Computed values

crystal, case, functional, remark, result
reaction CHCHCHCCH* → CHCHCCH* + CH* on Si-terminated IrSi(011) (axes b < a < c), -, rev-vdW-DF2, this method missed its lab check, activation barrier from the adsorbed reactant 1.48 eV
O interstitial near the amorphous Al₂O₃/amorphous InGaZn₄O₇ interface, "within amorphous Al₂O₃, 5.4 Å off interface 2, attached to 1 O in charge state q = +2, to 4 Al in charge state q = -2", TASK, one site in one model; the glass itself may hold the carrier; the defect moves or rebonds away from this site; not converged with the cell's size; its depth differs with its charge; the same calculation in HSE06 missed its lab check, transition level above valence band of amorphous InGaZn4O7 (0/-2) 0.74 eV
ceria (CeO₂), "F in an interstitial position (Fᵢ), atoms exchanged with reservoirs of the pure elements", hybrid DFT (HSE06), a lower state may be missing; not checked against measurements, formation energy with Fermi level in mid gap -0.88 eV; most stable charge with Fermi level in mid gap -1 e; formation energy with Fermi level at valence band top (charge -1) 0.94 eV
amorphous SiO2 with 1.4 free OH per nm², "etch step (*O)3Si(OH) + HCl(g) → (*O)2SiCl(OH) + *OH (HCl breaking the Si-O back bond), at the Si that starts bonded to O at 1.62, O at 1.64, O at 1.64 and O at 1.66 Å, whose 1.66 Å bond breaks, 1.45 nm² cell", HSE06-D3(BJ)//r2SCAN+rVV10, "r2SCAN+rVV10 missed its lab check on barriers; one patch of a glass that a learned potential made; one site of one small amorphous model; other bonds change too; the surface is metastable, as it has a lower form", activation barrier (from the adsorbed state) 1.21 eV; transition-state energy (relative to the separated reactants) 0.73 eV; reverse barrier 2.28 eV; overall barrier (largest rise from any state to a later one) 1.21 eV